Computed values

| formula | symmetry | system | method | result |
|---|---|---|---|---|
| tetragonal Ga3P2As | No. 119 | ε_biax = -3% in the (001) plane, all other strains zero | r2SCAN | energy relative to the unstrained cell 25.09 meV/atom; mean in-plane stress, positive in tension -6.605 GPa |
| cubic Ca6ZrSe8 | No. 225 | (111) biaxial strain, ε = -1.2% | PBEsol | energy relative to the unstrained cell 2.046 meV/atom; mean in-plane stress, positive in tension -1.054 GPa |
| baddeleyite-type NbNO | - | (010) biaxial strain, ε = +1.5% | PET-OMat-S+D3(BJ) (machine-learned potential) | energy relative to the unstrained cell 5.747 meV/atom; mean in-plane stress, positive in tension 5.627 GPa |
| GeSi7 | P-4m2 | +3% biaxial strain in the (001) plane | GFN1-xTB (tight binding) | energy relative to the unstrained cell 14.86 meV/atom; mean in-plane stress, positive in tension 3.418 GPa |
| rhombohedral In5As4Sb | No. 160 | uniaxial [11-20] strain of -0.75% | r2SCAN | energy relative to the unstrained cell 0.275 meV/atom; uniaxial stress, positive in tension -0.472 GPa |
| rhombohedral SrThCl6 | No. 148 | [11-20], [0001] shear strain component = +0.75% | r2SCAN | energy relative to the unstrained cell 0.064 meV/atom; shear stress 0.083 GPa |
| rhombohedral K2RbBiF6 | No. 146 | ε_biax = +3% in the (11-20) plane, all other strains zero | MACE-MPA-0 (machine-learned potential) | energy relative to the unstrained cell 5.807 meV/atom; mean in-plane stress, positive in tension 1.293 GPa |
| monoclinic In2SbGaAlAs5 | No. 8 | uniaxial [001] strain of +3% | r2SCAN | energy relative to the unstrained cell 4.341 meV/atom; uniaxial stress, positive in tension 1.798 GPa |
| orthorhombic In5NP3As | No. 44 | uniaxial [100] strain of -2% | r2SCAN+D3(BJ) | energy relative to the unstrained cell 2.932 meV/atom; uniaxial stress, positive in tension -2.010 GPa |
| davemaoite (CaSiO3) | No. 221 | (110) biaxial strain, ε = +1.5% | PBEsol | energy relative to the unstrained cell 6.642 meV/atom; mean in-plane stress, positive in tension 7.587 GPa |
| monoclinic ZnHgSe2 | No. 8 | uniaxial [001] strain of +1% | r2SCAN | energy relative to the unstrained cell 0.446 meV/atom; uniaxial stress, positive in tension 0.553 GPa |
| orthorhombic TiRu2RhAl2 | No. 65 | uniaxial [010] strain of +1.2% | MACE-MPA-0 (machine-learned potential) | energy relative to the unstrained cell 1.887 meV/atom; uniaxial stress, positive in tension 3.619 GPa |
| hexagonal Y2CN2O2 | No. 194 | uniaxial [0001] strain of +0.75% | PET-OMat-S (machine-learned potential) | energy relative to the unstrained cell 0.432 meV/atom; uniaxial stress, positive in tension 1.332 GPa |
| half-Heusler TiCoSb | - | (001) biaxial strain, ε = +1.6% | PBEsol | energy relative to the unstrained cell 7.718 meV/atom; mean in-plane stress, positive in tension 4.800 GPa |
| tetragonal BaAg2SiSe4 | No. 121 | ε_biax = +1.5% in the (001) plane, all other strains zero | r2SCAN | energy relative to the unstrained cell 4.472 meV/atom; mean in-plane stress, positive in tension 1.741 GPa |
| SrO2 | C2/c | -2.25% biaxial strain in the (001) plane, other dimensions held | PBEsol | energy relative to the unstrained cell 10.20 meV/atom; mean in-plane stress, positive in tension -4.713 GPa |
| tetragonal Pb5S2Se3 | No. 139 | (001) biaxial strain, ε = +1.5% | AM05 | energy relative to the unstrained cell 5.309 meV/atom; mean in-plane stress, positive in tension 2.000 GPa |
| trigonal Cd2ZnTe3 | No. 156 | (0001) biaxial strain, ε = -0.5% | r2SCAN | energy relative to the unstrained cell 0.400 meV/atom; mean in-plane stress, positive in tension -0.391 GPa |
| CdTe | - | uniaxial [111] strain of -0.5% | Stillinger-Weber (force field) | energy relative to the unstrained cell 0.158 meV/atom; uniaxial stress, positive in tension -0.298 GPa |
| monoclinic W3MoS4O4 | No. 6 | uniaxial [100] strain of -1% | rVV10 | energy relative to the unstrained cell 1.401 meV/atom; uniaxial stress, positive in tension -2.980 GPa |
| K2Ag2ThS4 | C2/m | +1.6% uniaxial strain along [100] | PBEsol | energy relative to the unstrained cell 1.436 meV/atom; uniaxial stress, positive in tension 1.186 GPa |
| ε-Fe | - | [0001], [1-100] shear strain component = +0.75% | PET-OMat-S (machine-learned potential) | energy relative to the unstrained cell 0.203 meV/atom; shear stress 0.833 GPa |
| monoclinic AuAlS2 | No. 13 | +2.25% [001] uniaxial strain, lateral dimensions fixed | r2SCAN | energy relative to the unstrained cell 3.983 meV/atom; uniaxial stress, positive in tension 2.934 GPa |
| trigonal B3P2Sb | No. 156 | (0001) biaxial strain, ε = -0.5% | PBEsol | energy relative to the unstrained cell 0.789 meV/atom; mean in-plane stress, positive in tension -1.836 GPa |